First-principles data

| Formula | Symmetry | Case | Theory | Remark | Result |
|---|---|---|---|---|---|
| Ni5Ga3Sn2 | Cmcm | r2SCAN structure, axes a < c < b | hybrid DFT (HSE06) | - | ballistic conductance per unit area across the (001) plane 0.484 ×10¹⁵ S/m²; ballistic conductance per unit area across the (100) plane 0.721 ×10¹⁵ S/m²; ballistic conductance per unit area across the (010) plane 0.532 ×10¹⁵ S/m²; ballistic conductance per unit area across the (110) plane 0.724 ×10¹⁵ S/m²; ballistic conductance per unit area across the (101) plane 0.713 ×10¹⁵ S/m²; ballistic conductance per unit area across the (011) plane 0.526 ×10¹⁵ S/m² |
| amorphous InGaZnO4 | - | O atom (neighbours Ga at 1.85 Å (which has 4 O), Zn at 1.90 Å (4 O), In at 2.26 Å (6 O), In at 2.32 Å (6 O)), defect-free, quenched sample 8, 1 eV broadening, energy scale calibrated to ZnO's measured peak | r2SCAN with half a core hole | such values missed their lab check; a learned potential made the glass | oxygen K-edge XAS onset (0.25 Mb cross-section threshold) 532.52 eV; center of gravity of the O K-edge absorption from 528 to 548 eV 539.01 eV; O K-edge XANES peak energy (peak 1 of 2) 534.3 eV; energy position of oxygen K-edge XANES peak 2 of 2 537.9 eV |
| BiScO3 (defect pyrochlore) | - | fully relaxed | r2SCAN+rVV10 | not checked against measurements; the defect-pyrochlore cell is partly reconstructed; the defect-pyrochlore cell's phonons weren't tested | relative energy (perovskite = 0) 577.2 meV per formula unit |
| GaAs | F-43m | As substituting for Ga at an extrinsic stacking fault (ESF) on (111), q = 0 | r2SCAN (VASP) | - | relaxation volume far from the fault 11.1 Å^3 |
| aqueous conversion of [Ag(NH3)(H2O)]⁺ (linear, singlet) to [Ag(NH3)(H2O)2]⁺ (T-shaped, singlet) | - | equation balanced using liquid H2O | ωB97M-V/SMD//B3LYP-D4 with 12 explicit outer waters and a learned potential's vibrations | not checked against measurements; unsure by about 10 kJ/mol | standard Gibbs energy change at 25 °C 5.0 kJ/mol |
| Si-terminated IrSi(011) slab (axes b < a < c) carrying adsorbed CH3CCH | - | - | detailed balance with unit sticking on RPBE//rev-vdW-DF2 | the same calculation in rev-vdW-DF2 missed its lab check on binding energies | desorption rate constant at 200 °C, log10(k/s⁻¹) 4.8; desorption rate constant at 300 °C, log10(k/s⁻¹) 7.1; desorption rate constant at 400 °C, log10(k/s⁻¹) 8.7 |
| SiF(CH3)3(ads) → Si(CH3)3(ads) + F(ads) on the W(110) surface | - | - | harmonic transition-state theory on r2SCAN+rVV10//rev-vdW-DF2 | the same calculation in rev-vdW-DF2 missed its lab check on barriers | log10 of the forward rate constant in s⁻¹ at 200 °C 5.5; log10 of the forward rate constant in s⁻¹ at 300 °C 6.5; log10 of the forward rate constant in s⁻¹ at 400 °C 7.3; log10 of the backward rate constant in site⁻¹ s⁻¹ at 300 °C and unit coverages 1.8; log10 of the reactive sticking coefficient at 300 °C -3.6 |
| Ru adatom on a free-standing 1H-WS2 monolayer with a nearest-neighbour S divacancy in the top layer | - | - | r2SCAN+rVV10 | this method missed its lab check | binding strength at the deepest site, measured from the isolated atom (positive if bound) 5.11 eV; E_TS − E_free atom for penetration through the sheet -1.47 eV; E_f at the lowest-energy site (μ_Ru = bulk Ru) 1.56 eV; saddle-point energy for Ru permeation through the sheet, relative to bulk Ru 5.20 eV; relative energy of the deepest site (zero: adatom on pristine sheet) -2.59 eV; relative energy of the pass-through transition state (zero: adatom on pristine sheet) 1.06 eV |
| pristine anatase TiO2(101) | - | etch step NF3(g) → F (on 1 Ti) + F (on 2 Ti) + NF (on 1 O), which frees NOF (NF3 breaking its N-F bond), 1.16 nm² surface cell | ωB97M-V//r2SCAN+rVV10 | not checked against measurements | E_ads of the reactant prior to reaction (more negative = stronger binding) -0.43 eV; reaction energy from the separated reactants to the product -3.88 eV |
| the reaction Ru(tmm)(CO)3* + O* → Ru(CO)3* + CH2C(CH2)CH2O* on Ru(0001) precovered with 5.0 O per nm² | - | 1.59 nm² cell, tmm: trimethylenemethane | rev-vdW-DF2 | this method missed its lab check on clean surfaces' barriers; the barrier may be too low, as DFT didn't follow the whole path; DFT didn't follow the whole path; the saddle is mainly another motion than the bond's breaking | E_a relative to separately adsorbed reactants 1.36 eV |
| pristine Cu(111) | - | reaction AlMe2(OiPr) → C5H12AlO* + H* (by C-H scission; AlMe2(OiPr) = isopropoxodimethylaluminium), 0.88 nm² supercell | RPBE//r2SCAN+rVV10 | r2SCAN+rVV10 missed its lab check on barriers | reaction barrier from the adsorbed state 0.79 eV; energy of the transition state with respect to the separated reactants 1.16 eV |
| cobalt atom replacing tungsten next to a missing selenium atom in a free-standing 2H-WSe2 monolayer | - | - | hybrid DFT (HSE06) | a hybrid suits the metal reservoir poorly; not checked against measurements | formation energy when neutral (from hcp Co, bcc W and solid Se) 4.89 eV |
| gas-phase protolysis Mo(CH2CHCH2)Cp(CO)2 + HI → MoCpI(CO)2 + CH3CHCH2 | - | - | PBE0-D3(BJ)//ωB97X-D3(BJ) | the same calculation in ωB97M-V missed its lab check on transition metals' reaction enthalpies | enthalpy change from reactants to products at 298 K 1.3 kJ/mol |
| bare alpha-Al2O3 (0001) | - | surface Al atom (bonded to 3 O; level with the surface's top heavy atom; one of 7 alike) | r2SCAN ΔSCF on r2SCAN+rVV10 geometries | - | Al 2p3/2 chemical shift referenced to the substrate's own Al 2p3/2 line 0.35 eV; initial-state component of the Al 2p3/2 binding energy shift with respect to the substrate line -0.15 eV; relaxation contribution to the Al 2p3/2 chemical shift with respect to the substrate peak 0.50 eV |
| amorphous SiO2 surface with an OH density of 4.1 nm⁻² | - | reaction O-H* + (O)2AlCl* → (O)3Al* + HCl (later ligand exchange; following O-H* + AlCl3 → O-AlCl2* + HCl and then O-H* + O-AlCl2* → (O)2AlCl* + HCl; the grafted Al is bonded to two O and one OH of the surface), 1.45 nm² surface cell | HSE06-D3(BJ)//r2SCAN+rVV10 | not checked against measurements; one patch of a glass that a learned potential made | energy change of reaction, final state = separated products 1.47 eV; reaction energy to the separated products at the best site found 1.39 eV; reaction energy to the adsorbed products, before desorption 1.04 eV; energy of desorption of the gaseous product 0.43 eV |
| O vacancy with 2 added F atoms near the amorphous HfO2/amorphous In3GaZn2O8 interface | - | in the amorphous In3GaZn2O8, 0.5 Å away from interface 1 | hybrid DFT (HSE06) | one site in one model; a lower structure may be missing; not checked against measurements | E_b (positive = bound) vs. 2 isolated interstitial F atoms 5.4 Å into a-In3GaZn2O8, E_F at the VBM of a-In3GaZn2O8 -0.62 eV; energy gained by binding 2 separate interstitial F atoms from 5.4 Å into a-In3GaZn2O8 (positive if bound), E_F at the middle of the a-In3GaZn2O8 band gap 3.91 eV |